At the rev-vdW-DF2 level, atomic Si on the stepped Mo(321) surface (1.8 Si atoms/nm², most stable site) (remark: this method missed its lab check on pure metals) shows an adsorption energy of Si referenced to solid Si, negative if exothermic of -1.56 eV.